Formula  System  Method  Remark  Result
low-density a-InGaZnO₄ (ρ = 5.53 g/cm³)  In atom (bonded to 6 O at 2.09 to 2.49 Å), quenched structure 1, no defects  r2SCAN meta-GGA  such values missed their lab check, which had only other elements; a learned potential made the glass  ¹¹⁵In C_Q -240 MHz; quadrupole asymmetry parameter η 0.78
In₂O₃ (amorphous)  In atom (bonded to 5 O and 1 H; to 6 O without the defect; 1.96 Å from the defect) at an O vacancy holding two H (charge +2; as one H on metal and a hydroxyl; the missing O was bonded to 4 In; nearest metals In at 2.0 Å, In at 2.1 Å, In at 2.7 Å, In at 2.8 Å and In at 3.8 Å)  HSE06 on r2SCAN geometries  such values missed their lab check, which had only other elements; a learned potential made the glass  ¹¹⁵In C_Q -227 MHz